With r2SCAN meta-GGA, we obtain for Mg2Ir4In2B (space group I4/mmm, no. 139) an EFG tensor eigenvalue V_zz for Ir of 24.3 ×10²¹ V/m² and an Ir quadrupolar asymmetry parameter η_Q of 0.62. With r2SCAN meta-GGA, we obtain for CaPt2B (space group P6222) an EFG tensor eigenvalue V_zz for Pt of 25.0 ×10²¹ V/m² and a Pt quadrupolar asymmetry parameter η_Q of 0.82. Calculations on ordered HgSe0.5S0.5 (space group P-4m2, no. 115) with r²SCAN+rVV10 yield an EFG tensor eigenvalue V_zz for Hg of -2.19 ×10²¹ V/m², a Hg quadrupolar asymmetry parameter η_Q of 0.98, a magnitude of e²qQ/h at the Hg site of 20.5 MHz and a frequency of the uppermost Hg NQR line of 11.8 MHz. Calculations on C4H10Hg2O6P2 (space group P21/c, no. 14) with r²SCAN+rVV10 yield an EFG tensor eigenvalue V_zz for Hg of -51.5 ×10²¹ V/m², a Hg quadrupolar asymmetry parameter η_Q of 0.08, a magnitude of e²qQ/h at the Hg site of 482 MHz and a frequency of the uppermost Hg NQR line of 241 MHz.